Simulation summary

Q: What does HSE06 give for the neutral O vacancy (V_O) in magnesium aluminum oxide spinel (oxygen chemical potential at its upper limit)?
A: The ΔE_f is 6.91 eV.